r²SCAN gives Sc3NiC4 (Immm) a formation energy of -0.54 eV per atom.
r²SCAN+U, with independent particles gives tetragonal cupric chromite (I41/amd, #141) (gap: own, wavelength: 193, period: 100, width: 30, height: 150) a film's refractive index n at 193 nm of 2.38 and a film's extinction coefficient k at 193 nm of 1.32.
r²SCANh predicts that CuTaO3 (R-3c, #167) has a static dielectric constant of 228.7.
HSE predicts that BiScO4 (I41md, #109) has a calculated least direct gap of 1.36 eV and a calculated band gap with spin-orbit coupling of 1.39 eV.
Boltzmann equation in r²SCAN predicts that YAl3O6 (C2/c, #15) has a share of the lattice thermal conductivity that is tunnelling between modes at 300 K by the Boltzmann equation in r2SCAN of 7.96 %, a ratio of the lattice thermal conductivity in r2SCAN at 300 K in the best direction to that in the worst of 1.34, a lattice thermal conductivity in r2SCAN at 300 K in the worst direction of 7.39 W/(m K), a mean width of the phonons, as a share of their frequency, in r2SCAN at 300 K of 1.5 % and a mean lattice thermal conductivity at 300 K by the Boltzmann equation in r2SCAN of 8.30 W/(m K).
Boltzmann equation in r²SCAN+U predicts that CaV4O10 (P-1, #2) (temperature: 300) has a mean width of the phonons, as a share of their frequency, in r2SCAN+U at 300 K of 1.7 % and a share of the lattice thermal conductivity that is tunnelling between modes at 300 K by the Boltzmann equation in r2SCAN+U of 10.00 %.
r²SCAN+U predicts that ZnV3O8 (Iba2, #45) has a lowest optical vibration of 69 cm⁻¹.
r²SCAN, with independent particles gives Li2Ca6Zn (Fmmm) a film's extinction coefficient k at 248 nm of 1.21 and a film's refractive index n at 248 nm of 1.13.